Simulation summary

PBEsol+DMFT run on Fe5SiGe2 in I4/mmm finished: maximum long-time d-shell magnetic moment in the paramagnetic phase = 2.279 μB, highest instantaneous on-site magnetic moment of the d electrons = 2.549 μB
PBEsol+DMFT run on WMo3Se6Te2 in Pmm2, Br substituting for Te, 1 in 4 finished: maximum long-time d-shell magnetic moment in the paramagnetic phase = 0.198 μB, highest instantaneous on-site magnetic moment of the d electrons = 1.788 μB
PBEsol+DMFT run on CoRuP2 in P21/m finished: maximum long-time d-shell magnetic moment in the paramagnetic phase = 0.086 μB, highest instantaneous on-site magnetic moment of the d electrons = 1.426 μB, ratio of the quasiparticle effective mass to the band mass = 1.179
PBEsol+DMFT run on NiVO4 in Imma, Ta_V center, sublattice concentration 1/6 finished: maximum long-time d-shell magnetic moment in the paramagnetic phase = 0.938 μB, highest instantaneous on-site magnetic moment of the d electrons = 1.428 μB
PBEsol+DMFT run on Rb2MnI6(111) surface in Fm-3m, 19.2 Å thick layer finished: maximum long-time d-shell magnetic moment in the paramagnetic phase = 3.751 μB, highest instantaneous on-site magnetic moment of the d electrons = 3.919 μB
PBEsol+DMFT run on Cr2S3Se in P3m1 finished: maximum long-time d-shell magnetic moment in the paramagnetic phase = 0.087 μB, highest instantaneous on-site magnetic moment of the d electrons = 1.953 μB
PBEsol+DMFT run on Nb2FeB2 in P4/mbm finished: maximum long-time d-shell magnetic moment in the paramagnetic phase = 1.668 μB, highest instantaneous on-site magnetic moment of the d electrons = 2.213 μB
PBEsol+DMFT run on Fe2Pt5Ni7 in P4/mmm, Zn_Ni center (site 3 of 4), Zn doping level: 14.3% finished: maximum long-time d-shell magnetic moment in the paramagnetic phase = 2.551 μB, highest instantaneous on-site magnetic moment of the d electrons = 2.764 μB
PBEsol+DMFT run on CrIr3 in Pm-3m finished: maximum long-time d-shell magnetic moment in the paramagnetic phase = 1.100 μB, highest instantaneous on-site magnetic moment of the d electrons = 2.311 μB, ratio of the quasiparticle effective mass to the band mass = 1.784
PBEsol+DMFT run on CsCl-type MnPd, Pb_Mn center, sublattice concentration 1/16 finished: maximum long-time d-shell magnetic moment in the paramagnetic phase = 3.939 μB, highest instantaneous on-site magnetic moment of the d electrons = 4.021 μB
PBEsol+DMFT run on FeCoNi3 in Cmcm finished: maximum long-time d-shell magnetic moment in the paramagnetic phase = 2.432 μB, highest instantaneous on-site magnetic moment of the d electrons = 2.694 μB
PBEsol+DMFT run on YMnGe, (001)-oriented slab, ~14 Å thick, indexed on the ordered crystal's axes, outermost Y replaced by Mg finished: maximum long-time d-shell magnetic moment in the paramagnetic phase = 2.480 μB, highest instantaneous on-site magnetic moment of the d electrons = 2.940 μB
PBEsol+DMFT run on Fe7Al2 in P-3m1, neutral V_Fe center (next to 8 Fe), 36 atoms/cell finished: maximum long-time d-shell magnetic moment in the paramagnetic phase = 2.222 μB, highest instantaneous on-site magnetic moment of the d electrons = 2.546 μB
PBEsol+DMFT run on Zn13Fe2S6Se9 in P1, far configuration finished: maximum long-time d-shell magnetic moment in the paramagnetic phase = 3.843 μB, highest instantaneous on-site magnetic moment of the d electrons = 3.868 μB
PBEsol+DMFT run on Na2CrF4 in P21/c, Br substituting for F (3-fold site), 1 in 16 finished: maximum long-time d-shell magnetic moment in the paramagnetic phase = 3.933 μB, highest instantaneous on-site magnetic moment of the d electrons = 3.966 μB
PBEsol+DMFT run on LaCrS3(010) surface in Pnma, 7.5 Å thick layer finished: maximum long-time d-shell magnetic moment in the paramagnetic phase = 3.090 μB, highest instantaneous on-site magnetic moment of the d electrons = 3.324 μB
PBEsol+DMFT run on BaNiSe2O8 in R-3 finished: maximum long-time d-shell magnetic moment in the paramagnetic phase = 1.877 μB, highest instantaneous on-site magnetic moment of the d electrons = 1.912 μB
PBEsol+DMFT run on Co2AgAl2 in R3m finished: maximum long-time d-shell magnetic moment in the paramagnetic phase = 0.667 μB, highest instantaneous on-site magnetic moment of the d electrons = 1.539 μB
PBEsol+DMFT run on K2V2HF3Cl4 in Fmmm finished: maximum long-time d-shell magnetic moment in the paramagnetic phase = 2.012 μB, highest instantaneous on-site magnetic moment of the d electrons = 2.194 μB
PBEsol+DMFT run on NiSe2O5 in C2/c, neutral V_O center (site 2 of 3), 32 atoms/cell finished: maximum long-time d-shell magnetic moment in the paramagnetic phase = 1.890 μB, highest instantaneous on-site magnetic moment of the d electrons = 1.923 μB
PBEsol+DMFT run on MnFeB2 in Amm2 finished: maximum long-time d-shell magnetic moment in the paramagnetic phase = 1.474 μB, highest instantaneous on-site magnetic moment of the d electrons = 2.346 μB
PBEsol+DMFT run on Fe8N, (101)-oriented slab, roughly 8 Å in thickness, outermost Fe sites occupied by Al finished: maximum long-time d-shell magnetic moment in the paramagnetic phase = 2.602 μB, highest instantaneous on-site magnetic moment of the d electrons = 2.798 μB
PBEsol+DMFT run on TaMn2Al in Fm-3m finished: maximum long-time d-shell magnetic moment in the paramagnetic phase = 0.899 μB, highest instantaneous on-site magnetic moment of the d electrons = 2.074 μB, ratio of the quasiparticle effective mass to the band mass = 1.999
PBEsol+DMFT run on Cr2AlC MAX phase in P63/mmc finished: maximum long-time d-shell magnetic moment in the paramagnetic phase = 0.349 μB, highest instantaneous on-site magnetic moment of the d electrons = 1.933 μB